Computed values

Compound  Symmetry  System  Functional  Remark  Result
Sr2TiRuO6  Fm-3m  point defect V_Ru[0], 40-atom supercell, elemental reference states  DFT (LDA)  doubtful: it includes the strain energy of another functional's geometry  E_f 5.8 eV
YAgIn5  P4/mmm  Cd substituting for In (12-fold site), 1 in 20  DFT-r2SCAN  -  DOS near EF (about ±0.4 eV) 0.386 states/eV per atom
ScCu2Al3  P6/mmm  Hf substituting for Sc, 25% Hf  v2-sregTM  doubtful: the k-mesh, or the interpolation on it, may be too coarse  DOS near EF (about ±0.4 eV) 0.312 states/eV per atom
ordered Ta0.5Nb0.5Ru2Rh  P4/mmm  point defect W_Nb, sublattice concentration 1/4  DFT-PBEsol  -  DOS near EF (about ±0.4 eV) 0.906 states/eV per atom